Simulation summary

DFT (r2SCAN) run on Li2Ca3AgSb3 (space group Amm2) finished: hole mass in the heaviest direction = 0.67 mₑ, holes' distance to the next band at their edge = 0.21 eV, electrons' least distance to the next band, among the states near their edge = 0.78 eV, holes' least distance to the next band, among the states near their edge = 0.13 eV, mean mass of the heavier carrier = 0.37 mₑ
DFT (r2SCAN) run on K3Nb3W2O15 (space group Cmm2) finished: electronic permittivity = 5.02, lowest optical vibration = 20 cm⁻¹, highest vibration at Γ, with the longitudinal shift = 946 cm⁻¹, largest principal Born charge of Nb = 9.79 e, largest principal refractive index = 2.31
DFT (r2SCAN) run on SrSnP (space group P4/nmm), (110) surface finished: work function = 3.61 eV
DFT (PBE) run on Th2Ag (space group I4/mcm) finished: formation energy = -0.07 eV/atom
DFT (r2SCAN) run on Rb2BeTiO4 (space group F-43m) finished: density = 3.89 g/cm³, energy above competing phases = 48 meV/atom, cohesive energy = 5.33 eV/atom
DFT (r2SCAN) run on BaPdGe3 (space group I4mm) finished: density = 7.03 g/cm³, energy above competing phases = -37 meV/atom, cohesive energy = 4.14 eV/atom, states at Fermi level = 0.35 per eV per atom
Boltzmann equation in PET-MAD, on a structure that the potential relaxed and DFT didn't run on CaZnPF (space group R-3m), temperature: 300 finished: share of the lattice thermal conductivity that is tunnelling between modes at 300 K by the Boltzmann equation in a learned potential = 5 %, share of the heat-carrying phonons' scattering that is by four-phonon collisions at 300 K by the Boltzmann equation in a learned potential = 7 %, free path beyond which half of the heat is carried at 300 K by the Boltzmann equation in a learned potential = 25.0 nm
r2SCAN with independent particles and HSE06's gap, at long wavelengths run on cubic perovskite AgMgF3 (space group Pm-3m) finished: long-wave birefringence by independent particles = 0.000, long-wave refractive index by independent particles = 1.57